Computed values

Crystal; Space group; System; Method; Remark; Result
clean monoclinic ZrO2(-111) slab; -; "surface Zr atom (bonded to 6 O, and to S of the adsorbate; 1.3 Å below the adsorbate-free surface's top heavy atom) beside reacted BuSH (split into C4H9S (on Zr) and H (on O)), surface concentration Γ = 0.75 nm⁻²"; r2SCAN ΔSCF on r2SCAN+rVV10 geometries; "its lab check passed, but had no case like this; other products may be lower; less sure for a transition metal in a compound"; "ΔE_B(Zr 3d5/2) relative to the substrate line -0.24 eV; Zr 3d5/2 initial-state shift vs. the substrate line -0.14 eV; Zr 3d5/2 XPS shift due to final-state effects, measured from the substrate's own peak -0.10 eV"
diamond(100)-(2×1), with one H on each dimer atom, after replacing 4.0 H per nm² by Cl; -; reaction H(surface) + HCl(g) → Cl(surface) + H2(g), A = 1.01 nm² per surface cell; HSE06//r2SCAN+rVV10; r2SCAN+rVV10 missed its lab check on metals; "integral reaction energy at this coverage, averaged from zero coverage 0.90 eV; mean energy of reaction for raising the coverage from 1.0 per nm² to this value 0.91 eV"
PbSnSSe monolayer of the SnS structure type whose top side carries Sn and S and whose bottom side carries Pb and Se; -; single-domain polarization reversal in a frozen cell, reaction coordinate s = path length in all-atom coordinates; r2SCAN+rVV10; not checked against measurements; "energy change from the start of the path to s = 0.12 Å 13.2 meV per 4-atom cell; energy change from the start of the path to s = 0.24 Å 38.3 meV per 4-atom cell; energy change from the start of the path to s = 0.37 Å 58.3 meV per 4-atom cell; energy change from the start of the path to s = 0.51 Å 63.7 meV per 4-atom cell; energy change from the start of the path to s = 0.6 Å 61.7 meV per 4-atom cell; energy change from the start of the path to s = 0.73 Å 47.5 meV per 4-atom cell"
CH3CH(CH3)NCHCH3 adspecies on the Al termination of NiAl(100); -; -; r2SCAN+rVV10//rev-vdW-DF2; the same calculation in rev-vdW-DF2 missed its lab check; "adsorption energy (negative values indicate binding) -2.60 eV; formation energy E_f with respect to gaseous CH4, NH3 and H2 2.52 eV"
theta-Al2O3; C2/m; vacancy of O, on the O site with 3 Al neighbours at a mean 1.79 Å, net spin 1 μB at charge +1 and 0 μB at charge 0, in a metastable form at charge +1; DD-r2SCAN; one charge is never the lowest (negative U); "mass-weighted structural difference ΔQ = (Σ m_i ΔR_i²)^½ between charge states +1 and 0 2.06 amu^½ Å; maximum displacement of any atom between the q = +1 and q = 0 geometries 0.22 Å"
tetragonal (P42/nmc) HfO2 with La on 12.5% of the cation sites and compensating vacancies on 3.12% of the O sites, with the dopants filling adjacent cation planes in turn, normal to the polar phase's b axis; -; stress-free, Hf28La4O62 cell; LDA; "not checked against measurements; the tetragonal cell is distorted, and is tetragonal only on average"; "shortest pseudocubic lattice parameter 5.085 Å; intermediate pseudocubic lattice constant 5.104 Å; longest pseudocubic lattice constant 5.106 Å"
quartz (silica); P3221; substitutional As on the Si site next to substitutional Ga on the Si site, charge -1, spin 1/2, about C1 symmetry, nucleus: Ga with 4 O at 1.80 to 1.82 Å, part of the defect, 3.25 Å from the atom with the most spin; HSE06; "this charge is never the stable one; the isotropic part lacks core polarization"; "⁶⁹Ga isotropic hyperfine coupling 62.3 MHz; ⁶⁹Ga anisotropic hyperfine parameter b (A∥ = a + 2b) 3.38 MHz"
Nb at the Σ11 (113)[1-10] symmetric tilt grain boundary in fcc Rh; -; one solute atom per 0.84 nm²; r²SCAN; not checked against measurements; segregation energy to the free surface, referenced to a substitutional solute in bulk Rh, without solute migration to another surface site after cleavage (negative favours segregation) -0.06 eV
Si3H8(ads) → SiH3SiH2(ads) + SiH3(ads) on Si-terminated MoSi2(112) (tetragonal phase) precovered with 8.1×10¹⁴ Cl atoms/cm²; -; lateral cell area: 1.24 nm²; optB88-vdW//rev-vdW-DF2; "the same calculation in rev-vdW-DF2 missed its lab check on clean surfaces' barriers; the layer has a lower arrangement that the search missed; the surface itself rearranges; the layer rearranges into a higher form than its reference, and a lower one may exist; may include a further rebuilding of the surface; DFT didn't follow the whole path"; "transition-state energy relative to the gas-phase reactant 2.48 eV; E_TS(covered) − E_TS(clean), both relative to the gas phase 2.49 eV"
Co substituted for one N atom 2.1 Å below the TiN(100) surface; -; -; RPBE on rescaled rev-vdW-DF2 geometries; "the same calculation in rev-vdW-DF2 missed its lab check on pure metals; a lower state may have been missed; a lower magnetic state may have been missed; reference state: a lower magnetic state may have been missed"; impurity segregation energy, E(this site) − E(same site type 4.3 Å deep) -0.04 eV
4H-silicon carbide; -; substitutional O on the C site next to the H interstitial, C k-site, spin moment 0 μB at q = +1, 1 μB at q = 0, not the ground-state structure at q = +1 but a metastable one; HISS; such values missed their lab check; PL band width W(0 K) for hole capture by the 0 state 0.41 eV
clean anatase TiO2(101); -; ligand transfer O* + MoF6 → O-MoF5* + F*, which hands F to a top Ti atom (originally bonded to 5 O), A = 1.55 nm² per surface cell; RPBE//r2SCAN+rVV10; "not checked against measurements; a barrierless path may exist; a lower path may exist"; "barrier height measured from the adsorbed state 0.34 eV; transition-state energy relative to the separated reactants 0.64 eV; activation energy of the reverse reaction 1.27 eV; effective activation energy E_a,eff (largest uphill climb from any state to a later one) 0.64 eV"
amorphous ternary oxide containing indium and zinc in a mole ratio of 1 to 5; -; "O atom (bonded to 4 Zn; 3.56 Å from the defect) at an O vacancy (charge 0; the missing O was bonded to 1 In and 3 Zn; nearest metals Zn at 1.5 Å, Zn at 2.0 Å, Zn at 2.4 Å, In at 2.5 Å and Zn at 3.1 Å)"; LAK on r2SCAN geometries; "such values missed their lab check; a learned potential made the glass"; C_Q(¹⁷O) -1.52 MHz
CCHCHCHCCHCHC* → CHCHCCHCHCHC* + C* on Pt(111); -; -; rev-vdW-DF2; this method missed its lab check; forward barrier E_a,fwd, referenced to the adsorbed reactant 1.38 eV
gaseous FeI; -; name: iron monoiodide; binary-encounter-Bethe (BEB) theory on G0W0 levels//ωB97X-D3(BJ); "not checked against measurements; a ground state's spin is unsure"; "maximum total electron-impact ionization cross section 9.87 Å²; electron energy at the ionization cross section maximum 55 eV"
monoclinic hafnium oxide; P21/c; substitutional Ba on the Hf site next to substitutional W on the Hf site, most stable configuration of each charge state; r²SCAN; not checked against measurements; "V_rel (q = 0) 17.1 Å³; rate of change of formation energy with (001) in-plane biaxial tensile strain at charge 0 -254 meV/%; strain derivative of the defect formation energy under uniaxial tension along [100], charge state 0 -120 meV/%"
amorphous SiO2 with one OH group per six Si atoms (Si36O75H6 model); -; reaction Si-O + CH3OH → Si-OCH3 + H-O of one molecule with one Si-O bond, at a typical Si–O–Si linkage of 128°, breaking bond 1.62 Å, target Si bonded to 4 O, leaving O to 2 Si; r2SCAN+rVV10; "this method missed its lab check on reaction energies; the glass is a bond-switching model"; "change in Gibbs free energy on reaction at 1 bar per gaseous species and 25 °C 1.22 eV; change in Gibbs free energy on reaction at 1 bar per gaseous species and 400 °C 1.93 eV; change in Gibbs free energy on reaction at 1 bar per gaseous species and 900 °C 2.83 eV"
Pd diffusion along the Σ7 (21-30)[0001] symmetric tilt grain boundary in hcp Ru; -; -; RPBE; the same calculation in r2SCAN missed its lab check; "[0001] diffusion activation energy, migration plus any defect formation 2.96 eV; [4-510] diffusion activation energy, migration plus any defect formation 3.65 eV"
symmetric Σ5 [001] tilt grain boundary on the (210) plane of CsCl-type RuAl containing W in place of Ru; -; number of solute atoms per unit GB area = 0.84 nm⁻²; r2SCAN + Landauer transport; "this method missed its lab check on pure metals' clean boundaries; may not be converged"; "ΔRA relative to the clean boundary 0.24 fΩ m²; RA 2.05 fΩ m²; electron reflection coefficient R (mean) 73.2 %; conductance per area from the Landauer formula 0.3578 ×10¹⁵ S/m²"
gas-phase oxidative addition NbCp(CO)3 + H2O → NbHCp(OH)(CO)3; -; -; ωB97M-V//ωB97X-D3(BJ); this method missed its lab check on activation energies; enthalpy of activation at 298 K (singlet pathway, from separated reactants) 26.5 kJ/mol
reaction Ni(CH2CHCH2)(Cp)* → Ni(CH2CHCH2)* + (Cp)* on Ni-terminated δ-Ni2Si(100) (axes b < a < c) precovered with 4.8 I per nm²; -; lateral cell area: 1.05 nm²; RPBE//rev-vdW-DF2; "the layer rearranges into a higher form than its reference, and a lower one may exist; it binds differently on the clean surface"; E_TS(covered) − E_TS(clean), both relative to the gas phase 3.89 eV
gaseous AlHBr; -; name: bromohydridoaluminium; binary-encounter-Bethe (BEB) theory on G0W0 levels//ωB97X-D3(BJ); not checked against measurements; "electron-impact ionization rate constant (Maxwellian EEDF, T_e = 2 eV) 4.6e-16 m³/s; electron-impact ionization rate constant (Maxwellian EEDF, T_e = 3 eV) 3.2e-15 m³/s; electron-impact ionization rate constant (Maxwellian EEDF, T_e = 5 eV) 1.8e-14 m³/s; electron-impact ionization rate constant (Maxwellian EEDF, T_e = 10 eV) 7.6e-14 m³/s"
molybdenum phosphide (MoP); P-6m2; Be diffusion via vacancies, substituting for P, as a complex with a vacant P site; PBEsol on r2SCAN geometries; "not checked against measurements; activation energies built on it missed their lab check"; "E_m in the (001) plane 2.03 eV; upper bound on the migration barrier for three-dimensional diffusion 4.78 eV; maximum saddle-point energy of the dopant-moving jumps, with the lowest dopant–vacancy pair as zero 0.99 eV"
nickel disilicide (NiSi2); -; (375) slab, fluorite structure, unreconstructed, stoichiometric, vicinal to (111), terraces terminated by a complete Si-Ni-Si trilayer, second most stable edge termination in PBEsol at mid-range chemical potentials, lowest-coordinated atom 5-fold Si; PBEsol; not checked against measurements; WF 4.82 eV
CuAu-ordered Ga0.5Al0.5As; -; substitutional Fe on the Al site, ordered alloy, at the chemical-potential limit that minimizes the defect formation energy, μ_Fe = -0.04 eV and μ_Al = -1.07 eV referenced to the elements; r2SCAN with HSE06 band edges; "the defect may not keep this charge in a larger cell; not checked against measurements"; defect formation energy ΔH_D,q (q = +1, E_F = E_V) 1.06 eV
Cu2Al3; P-3m1; freestanding 2.91-nm-thick (10-10)-oriented thin film, 25 atomic planes, both outermost planes Al, [1-210] transport at 300 K; PBEsol on rescaled r2SCAN geometries; not checked against measurements; "width-normalised Sharvin conductance G_Sh/W 20.6 G₀/nm; ballistic Landauer conductance per cross-sectional area G/A 0.549 ×10¹⁵ S/m²; ratio of ballistic conductance per cross-sectional area to that of the bulk 0.946; electrical conductivity normalized to the bulk value for the same constant relaxation time 0.740"
monolayer α-In2Se3-type In2Se2Te whose planes run Se, In, Te, In, Se from the bottom; -; octahedral-metal form with centred middle anion (AbCaB), at the polar phase's lattice; LDA; "not checked against measurements; rough, as the gap is nearly or fully closed; the gap closes away from the polar form, so it's sensitive to the k-mesh"; energy relative to the polar phase -69.12 meV per 5-atom cell
ordered Mg0.75Cd0.25Te; P-43m; substitutional Ni on the Cd site, alloy with an ordered atomic arrangement; HSE06; -; "closest nickel–tellurium distance, charge state 0 2.64 Å; Ni displacement from the ideal lattice site, charge state 0 0.13 Å; closest nickel–tellurium distance, charge state -1 2.63 Å; Ni displacement from the ideal lattice site, charge state -1 0.04 Å"
copper (Cu); Fm-3m; ordered substitutional alloy with Al occupying 1/16 of the Cu sites, neutral Cu15Al cell with Im-3m symmetry, [110] tension, lateral contraction and shears free to relax; RPBE; -; "true axial stress σ_t under 1% tensile strain 1.19 GPa; true axial stress σ_t under 2.5% tensile strain 2.50 GPa; true axial stress σ_t under 5% tensile strain 3.90 GPa; true axial stress σ_t under 6.2% tensile strain 4.23 GPa; true axial stress σ_t under 7.5% tensile strain 4.27 GPa; true axial stress σ_t under 8.1% tensile strain 4.22 GPa"
the reaction Ir(cyclo[CH2CHCHCHCHCH])(EtCp)* → Ir(EtCp)* + cyclo[CH2CHCHCHCHCH]* on Ir(100); -; -; rev-vdW-DF2; "this method puts whole depositions too far uphill; an adsorbate's ring lies on the surface, and has nearly left its metal"; ΔE of reaction with adsorbates at infinite separation -1.20 eV
reaction NiCp(NO)* → Ni(NO)* + (Cp)* on Ni/Si-terminated NiSi(111) precovered with 5.2 Cl per nm²; -; lateral cell area: 1.16 nm²; optB88-vdW//rev-vdW-DF2; "the same calculation in rev-vdW-DF2 missed its lab check on clean surfaces' barriers; the layer rearranges into a higher form than its reference, and a lower one may exist; the saddle has no imaginary mode on a rigid slab; the surface itself rearranges; the search may have missed a lower arrangement of the layer; a lower path may have been missed; DFT didn't follow the whole path"; forward barrier E_a,fwd, referenced to the adsorbed reactant 1.97 eV
SiO2 on (1-100) GaN; -; "Ga atom (bonded to 1 O at 1.84 Å, 2 N at 2.00 to 2.03 Å and 1 Ga at 2.61 Å; 1.8 Å from the defect's centre; 0.8 Å into the GaN from the interface) at an N vacancy (charge -1; 0.6 Å into the GaN from the interface) in a stack"; HSE06; one small model of the interface; ground-state IAO charge of Ga 0.68 e